Calculated properties

| Crystal | Space group | Case | Method | Remark | Result |
|---|---|---|---|---|---|
| Y2Fe3Si(10-10) slab | P6_3/mmc | 8.8 Å slab | DFT-r2SCAN | - | average DOS within approximately ±0.2 eV of the Fermi level 0.713 states/eV per atom; spin polarization around the Fermi energy -50.53 % |
| Ni2BiS | Pmma | two-dimensional crystal, thickness of 2 layers | r²SCAN+rVV10 | - | average DOS within approximately ±0.2 eV of the Fermi level 0.528 states/eV per atom |
| MgGa(11-20) slab | P-6m2 | 6.3 Å slab | DFT-PBEsol | doubtful | average DOS within approximately ±0.2 eV of the Fermi level 0.421 states/eV per atom |
| SrMg2InSn | I4mm | - | DFT-PBEsol | - | average DOS within approximately ±0.2 eV of the Fermi level 0.258 states/eV per atom; isotropic shear modulus μ (Hill approximation) 27.78 GPa; Hill Young's modulus EH 67.92 GPa; C11 70.58 GPa; C12 23.94 GPa; C13 22.90 GPa |
| Ag5In2Sn2(001) slab | P-1 | 11.2 Å slab | HISS | - | average DOS within approximately ±0.2 eV of the Fermi level 0.278 states/eV per atom |
| Sc3AuAl2(110) slab | P4/mmm | 4.8 Å slab | r²SCAN+SOC | - | average DOS within approximately ±0.2 eV of the Fermi level 1.037 states/eV per atom |
| Mg2YIn3(100) slab | Cmmm | 6.8 Å slab | DFT-PBEsol | doubtful | average DOS within approximately ±0.2 eV of the Fermi level 0.606 states/eV per atom |
| TiSn2TaS8 | P2/m | two-dimensional crystal, thickness of 3 layers | r²SCAN+D3(BJ) | - | average DOS within approximately ±0.2 eV of the Fermi level 0.170 states/eV per atom |
| Sc3As2S | - | (10-10)-oriented slab, ~10 Å thick ({211} of the parent cubic lattice), outermost Sc replaced by Bi | DFT-r2SCAN | - | average DOS within approximately ±0.2 eV of the Fermi level 0.248 states/eV per atom |
| ZrCuGa(11-20) slab | P-6m2 | 6.2 Å slab | DFT (LDA) | - | average DOS within approximately ±0.2 eV of the Fermi level 0.810 states/eV per atom |
| WSi | - | (101)-oriented slab, thickness of about 11 Å, with substitution of the outermost Si by C | DFT-HSE06 | - | average DOS within approximately ±0.2 eV of the Fermi level 0.240 states/eV per atom |
| TaSiP(100) slab | P4/nmm | 8.5 Å slab | HISS | - | average DOS within approximately ±0.2 eV of the Fermi level 0.306 states/eV per atom |
| TiPtGe2 | Pmc21 | (110) surface, 8.9 Å film | DFT-r2SCAN | - | average DOS within approximately ±0.2 eV of the Fermi level 0.541 states/eV per atom |
| Sc4Pd2AuIn | R-3m | - | DFT-PBEsol | - | average DOS within approximately ±0.2 eV of the Fermi level 0.754 states/eV per atom; isotropic shear modulus μ (Hill approximation) 33.23 GPa; Hill Young's modulus EH 90.39 GPa; C11 158.9 GPa; C12 91.48 GPa; C13 75.86 GPa |
| CoCr2Te4(001) slab | C2/m | 11.6 Å slab | HSE12 | - | average DOS within approximately ±0.2 eV of the Fermi level 0.256 states/eV per atom; spin polarization around the Fermi energy 75.19 %; highest spin magnetic moment among all atomic sites 3.688 μB |
| LaAlSi2 | P-3m1 | (11-20) surface, 6.2 Å film | DFT-HSE06 | doubtful | average DOS within approximately ±0.2 eV of the Fermi level 0.215 states/eV per atom |
| Ba2AgSi(11-20) slab | R3m | 6.8 Å slab | r²SCAN+SOC | - | average DOS within approximately ±0.2 eV of the Fermi level 0.456 states/eV per atom |
| Au3CuIn | P21/c | (110) surface, 8.7 Å film | DFT (LDA) | - | average DOS within approximately ±0.2 eV of the Fermi level 0.311 states/eV per atom |
| Nb2WMo | F-43m | - | DFT-r2SCAN | - | average DOS within approximately ±0.2 eV of the Fermi level 0.631 states/eV per atom; Fermi velocity averaged over the Fermi surface 7.553 10⁵ m/s |
| Ti3C2O(010) slab | C2/m | 9.1 Å slab | DFT-r2SCAN | - | average DOS within approximately ±0.2 eV of the Fermi level 0.464 states/eV per atom |
| TiTaAl(10-10) slab | P6_3/mmc | 15.8 Å slab | SCAN+rVV10 | - | average DOS within approximately ±0.2 eV of the Fermi level 0.621 states/eV per atom |
| TiTaMnIr | - | (110)-oriented slab, thickness of about 9 Å, with substitution of the outermost Ir by Co | DFT (LDA) | - | average DOS within approximately ±0.2 eV of the Fermi level 0.778 states/eV per atom; highest spin magnetic moment among all atomic sites 0.000 μB |
| Fe2Pd8Ag(100) slab | C2/m | 6.6 Å slab | DFT-PBEsol | - | average DOS within approximately ±0.2 eV of the Fermi level 0.759 states/eV per atom; spin polarization around the Fermi energy -31.72 % |
| RuO2 | P42/mnm | (100) surface, 6.7 Å film | DFT-r2SCAN | - | average DOS within approximately ±0.2 eV of the Fermi level 0.614 states/eV per atom |